Calculations on solid Ru(C12H12) (C12H12 has SMILES c1c[cH-]c(CCc2ccc[cH-]2)c1) (molecular crystal, space group Pbca, 8 formula units per primitive cell, hypothetical packing copied from the Fe analogue) with PBE0-D4//rev-vdW-DF2 (remark: the same calculation in rev-vdW-DF2 missed its lab check on differences between like compounds) yield a sublimation energy at 0 K without ZPE of 83.1 kJ mol⁻¹, a subl. enthalpy (298 K, ΔE_static − 2RT approximation) of 78.1 kJ mol⁻¹ and a D4 vdW part of the vibrationless sublimation energy of 87.1 kJ mol⁻¹.
With PBE0-D4//rev-vdW-DF2, we obtain for solid Ga2(C10H22N2O2)(Me)4 (C10H22N2O2 has SMILES CC(C)(C)N([O-])CCN([O-])C(C)(C)C) (molecular crystal, space group C2/c, 2 formula units per primitive cell) (remark: the same calculation in rev-vdW-DF2 missed its lab check on differences between like compounds) a sublimation energy at 0 K without ZPE of 104.4 kJ mol⁻¹, a subl. enthalpy (298 K, ΔE_static − 2RT approximation) of 99.5 kJ mol⁻¹ and a D4 vdW part of the vibrationless sublimation energy of 113.0 kJ mol⁻¹.